Simulation summary

Crystal & Space group & Method & Result \\
\hline
monoclinic Al$_{3}$VO$_{6}$ & C2/c, No. 15 & r2SCAN+U & formation energy from the elements -3.1 eV/atom \\
Hf2Zn2GeSi & I4mm & DFT-r2SCAN & volume 16 Å³/atom \\